Calculated properties

interstitial-type O defect near the boundary of non-crystalline HfO2 on non-crystalline In3GaZn2O8, 5.1 Å into the amorphous HfO2 from interface 1, bonded to 3 Hf + 1 O at charge +2, bonded to 3 Hf at charge -2 / DFT-r2SCAN (remark: one site in one model; includes a wider rearrangement of the stack; the defect moves or rebonds away from this site; the same calculation in HSE06 missed its lab check) / effective correlation energy U for defect charge q = -1: -0.18 eV
single Cl atom adsorbed on Mo(211) / r2SCAN+rVV10 (remark: the slab's magnetism may be an artefact) / nearest-neighbor Mo distance at the lowest-energy site: 2.46 angstrom / vertical distance above the outermost atom of the clean surface, at the minimum-energy site: 2.10 angstrom / Bader charge at the most stable site: -0.64 e / absolute value of the Hirshfeld-projected spin moment on the adatom, most stable site: 0.00 μ_B
hafnium oxide (#29), tungsten substitutional on hafnium (W_Hf), charge +1, spin 1/2, about C1 symmetry, nucleus: Hf with 7 O at 2.03 to 2.26 Å, 3.48 Å from the atom with the most spin / DD-PBE0 on HSE06 geometries (remark: hardly checked against measurements for such a metal; the electron may be partly the host's own; the isotropic part lacks core polarization) / isotropic hyperfine coupling constant of ¹⁷⁷Hf: 8.90 MHz / axial part (A∥ − A_iso)/2 of the ¹⁷⁷Hf hyperfine tensor: 0.40 MHz
wurtzite zinc oxide (#186), oxygen vacancy neighboring a copper substitutional on zinc (V_O–Cu_Zn), net spin 1 μB at charge +2 and 0 μB at charge +1 / DD-r2SCAN (remark: such values missed their lab check) / vertical emission energy for recombination of a conduction band electron with the defect in charge state +2: 0.30 eV / vertical optical ionization energy, electron to the conduction band, initial charge state +1: 2.05 eV / vertical PL energy, valence band hole captured by the defect at q = +1: 1.30 eV / E_opt (vertical), hole photoionization to the valence band from charge +2: 3.05 eV
amorphous SnO2, one H2O molecule, at one cell's bottleneck, in a ring of 5 Sn and 5 O atoms, centred 0.96 Å from the nearest atom of the undisturbed glass, closest contact H to O 1.33 Å / r2SCAN on r2SCAN+rVV10 geometries (remark: not checked against measurements; a learned potential made the glass; bonds of the glass change; for the intact gas, which may also react with the glass; the barrier is only a lower bound for its path) / energy barrier for permeation from the gas phase to the highest saddle point on the most favourable path through the glass: 2.80 eV / overall diffusion barrier along the optimal minimum-energy path (MEP) through the glass, referenced to the lowest-energy site: 3.22 eV
bare β-Si3N4(0001), reaction SiH(NMe2)3 → SiH(NMe2)2* + NMe2* (dissociative adsorption), 1.50 nm² cell / r2SCAN+rVV10 / slab HOMO energy vs. vacuum before reaction: -6.21 eV / slab LUMO energy relative to vacuum before the reaction step: -3.34 eV / change in outward dipole moment per cell from the initial surface to the transition state: 1.31 e Å
x = 1.75 composition of a-SiOₓ modeled by Si40O70, reaction Si-Si + HBr → Si-Br + H-Si of one molecule with one Si-Si bond, lowest found in a search over such bonds / r2SCAN+rVV10 (remark: this method missed its lab check on reaction energies; the glass is a bond-switching model) / energy change on reaction, starting from the free gas and the gas-free glass (negative when favoured): -0.91 eV
amorphous InGaZnO4 slab bearing 6.9 OH per square nanometer of surface, band of the symmetric Zn-O stretch of O bonded to Al and two Zn (mixed with the Zn-O stretch of OH bonded to two Zn; In-O stretch of OH bonded to Al and In; one mode per cell) at the reacting site after the step O-AlCl2* + H2O → O-AlCl(OH)* + HCl (earlier: AlCl3 monomer binds at O-H and loses Cl as HCl), 1.2 nm² cell / r2SCAN+rVV10 (remark: one small patch, and a learned potential made the glass; noisy force constants; the product may have lower forms; less sure, as it couples to atoms that were held) / share of the assigned vibration in the band: 27 %
amorphous In-Zn oxide (In:Zn = 2:1), Zn atom (bonded to 4 O; 3.90 Å from the defect) at an O vacancy holding two H (charge 0; as two H on metals; the missing O was bonded to 4 In; nearest metals In at 1.7 Å, In at 2.4 Å, In at 2.4 Å, In at 2.8 Å and Zn at 3.7 Å) / DFT-r2SCAN (remark: not checked against measurements; a learned potential made the glass; includes a lasting rearrangement of the glass; with the core hole its sign may differ) / Zn 1s XPS binding energy shift (initial-state approximation) referenced to the mean of all Zn sites in the defect-free film: -0.31 eV / Zn 1s BE shift (initial state only, same atom, defective minus pristine): 0.15 eV
bare Au(111) substrate, ordered monolayer of the carboxylic acid C11H5F17O2 (R-COOH → RCOO* + ½ H2, R = 1H,1H,2H,2H-perfluorodecyl), 2.29 molecules per nm², 1 per cell / rev-vdW-DF2 (remark: this kind of calculation missed its lab check; without the herringbone reconstruction) / molecular layer thickness, taken as the vertical distance from the uncoated surface's top atom to the layer's top atom, H not counted: 11.1 angstrom
formation of adsorbed 1,5-cyclooctadiene and O* from cyclo[CH(O)CH2CH2CHCHCH2CH2CH]* on Rh(100), cod: 1,5-cyclooctadiene / harmonic transition-state theory on optB88-vdW//rev-vdW-DF2 (remark: the same calculation in rev-vdW-DF2 missed its lab check on barriers) / lg(k_fwd/s⁻¹) at 200 °C: 5.7 / lg(k_fwd/s⁻¹) at 300 °C: 7.1 / lg(k_fwd/s⁻¹) at 400 °C: 8.1 / base-10 logarithm of the per-site reverse rate constant in s⁻¹ at 300 °C and unit coverages: 1.8
ordered Hf0.5Zr0.5O2 (#7), titanium substitutional on hafnium neighboring a gallium substitutional on hafnium (Ti_Hf–Ga_Hf), an ordered alloy, in its lowest form at each charge / DFT-HSE06 (remark: the pair may not be bound; the supercell may bias an open shell's anisotropy; its two charges lie on unlike sites or axes; not checked against measurements) / (-1/-2) charge transition level above the VBM at -1.5% hydrostatic volume change: 4.036 eV / (-1/-2) charge transition level above the VBM at +1.5% hydrostatic volume change: 3.937 eV / (-1/-2) charge transition level above the VBM at -2% biaxial strain in the (001) plane: 4.041 eV / (-1/-2) charge transition level above the VBM at +2% biaxial strain in the (001) plane: 4.004 eV / ε(-1/-2) − E_VBM under [100] uniaxial stress at -1% strain: 3.942 eV / ε(-1/-2) − E_VBM under [100] uniaxial stress at +1% strain: 4.018 eV
an N dangling bond (backed by three Ga) with added H near the interface of Si3N4 on the polar faces of GaN, 1.0 Å into the GaN from interface 2, the N face, (000-1), of GaN against Si3N4 / HISS (remark: one site in one model; the defect moves or rebonds away from this site; a lower structure may be missing; not checked against measurements) / binding energy with respect to free atomic hydrogen for a mid-gap Fermi level in GaN (positive means favourable): 3.64 eV / E_bind(H) (isolated-atom reference, exothermic positive, EF = E_CBM of GaN): 1.61 eV
TiCl4/C54-TiSi2(111) (Si termination, N(CH3)2 precoverage 3.7 nm⁻²), 1.36 nm² cell / rev-vdW-DF2 (remark: this method missed its lab check on clean surfaces) / E_ads (negative if bound): -0.68 eV
SiMe3Cl adsorbed on fluorinated α-Al2O3(1-102), with 8.2 terminal F and 8.2 bridging F per nm², coverage 0.82 per nm², intact / RPBE-D3//r2SCAN+rVV10 (remark: not checked against measurements; the surface is metastable, as it has a lower form; a bond of the surface opens) / adsorption energy E_ads (negative = exothermic): -0.99 eV
clean NiSi(010) surface (indexed in Pnma with b as the shortest axis), Ti atom (in Br3Ti; bonded to 3 Br, and to 3 Ni and Si of the surface) of reacted TiBr4 (split into Br3Ti (on Ni and Si) and Br (on Si)), coverage 0.89 per nm² / r2SCAN+rVV10 (remark: the thin slab distorts; the surface is metastable, as it has a lower form; other products may be lower) / minimum bond distance r_min(Ti–Br): 2.42 angstrom / Ti-Br bond length (max): 2.72 angstrom / min. Ti-Ni bond length (to surface): 2.41 angstrom / longest Ti–Ni bond length to the surface: 3.12 angstrom / length of the Ti-Si bond to the substrate: 2.45 angstrom / height relative to the topmost heavy atom of the surface before adsorption: 1.8 angstrom
Ta2NiSe7 (C2/m), r2SCAN structure, axes b < a < c / LAK + Boltzmann transport with a constant mean free path (remark: the same calculation in r2SCAN missed its lab check; without dispersion, so weakly bound layers or chains may lie too far apart; its Fermi surface is small, so slight doping could change this greatly; so anisotropic that a polycrystal's value can lie far from the mean) / directional mean of the ordinary Hall coefficient for ωcτ ≪ 1 at 295 K (RH < 0 for electrons): 44.6 ×10⁻¹⁰ m³/C
(101)-oriented alpha-cristobalite SiO2 with 4.9 Q3 Si-OH surface sites per nm², band of the O-H stretch of weakly hydrogen-bonded OH bonded to Si (one mode per cell) at the reacting site after the step O-HfCl3* + glycol → O-HfCl2(OCH2CH2OH)* + HCl (earlier: HfCl4 binds at O-H and loses Cl as HCl), 1.6 nm² cell / r2SCAN+rVV10 (remark: such values missed their lab check in r2SCAN+rVV10; the product may have lower forms; rough for a hydrogen-bonded group) / ν_anh (Morse estimate): 3553 cm^-1
Mo at the symmetric tilt GB in hcp Ru with boundary plane (11-21) and tilt axis [1-100], 1.19 solute atoms per nm² / DFT-PBEsol (remark: the same calculation in r2SCAN missed its lab check) / segregation energy at the most stable site, relative to the most stable site in bulk Ru (negative = bound): -0.18 eV
hydrogen-terminated Ge(001)-2×1 surface, reaction GeH3(g) + H* → GeH4(g) (abstraction by a radical) at a surface Ge atom, 2.56 nm² cell / HSE06-D3(BJ)//r2SCAN+rVV10 (remark: r2SCAN+rVV10 missed its lab check on barriers; no saddle was found; the barrier from the intact adsorbed state is unknown) / overall energy barrier including desorption (largest rise from any state to a later one): 0.35 eV
HfSSe (Se-Hf-S from the top) on HfSe2 in the AbC BcA stacking, sites lettered from the bottom, anions in capitals, strained to a common lattice / optB86b-vdW (remark: not checked against measurements) / potential step (top vacuum minus bottom vacuum): -54.9 mV / wavenumber of the rigid-layer shear mode: 8.9 cm^-1 / layer-breathing mode (LBM) frequency for rigid layers: 26.9 cm^-1
amorphous phase of In-Ga-Zn-O with 1:2:1 cation stoichiometry, O atom (bonded to 1 In and 2 Ga; 3.20 Å from the defect) at an O vacancy (charge 0; the missing O was bonded to 1 In and 2 Ga; nearest metals Ga at 1.4 Å, Ga at 1.5 Å, In at 3.3 Å, In at 3.4 Å and Ga at 3.5 Å) / DFT-r2SCAN (remark: such values missed their lab check; a learned potential made the glass; includes a lasting rearrangement of the glass) / C_Q(¹⁷O): 5.22 MHz / electric field gradient asymmetry parameter: 0.61
4H-silicon carbide (#186), chlorine substitutional on carbon neighboring a boron substitutional on silicon (Cl_C–B_Si), 4H polytype, charge -1, C1 symmetry / HSE06 at r2SCAN's lattice / mean separation of the defect's boron atom from 3 neighbouring carbon atoms: 1.648 angstrom
CH3CH2CH on the (100) surface of iridium / rev-vdW-DF2 (remark: this method missed its lab check) / E_f (vs. CH4(g), H2(g)): 1.30 eV